| crystal | symmetry | functional | reflectance at 450 nm [%] | reflectance at 550 nm [%] | reflectance at 633 nm [%] | reflectance at 650 nm [%] |
|---|---|---|---|---|---|---|
| TaPd6Cu | P4/mmm | r²SCAN | 62 | 65 | 64 | 63 |
| Ti2MoTc3 | P4/mmm | r²SCAN | 57 | 57 | 63 | 64 |
| CoZnGe | P42/mmc | r²SCAN | 39 | 35 | 32 | 33 |
| PrIrP | I41md | r²SCAN | 46 | 48 | 49 | 49 |
| CaPt4Sn2 | P42/mnm | r²SCAN | 51 | 55 | 59 | 59 |
| NiAs-type CrTe | P63/mmc | r²SCAN | 21 | 19 | 24 | 27 |
| NbW7 | P4/mmm | r²SCAN | 52 | 55 | 58 | 58 |
| chalcopyrite CdSnAs2 | - | r2SCAN+rVV10 | 34 | 38 | 43 | 43 |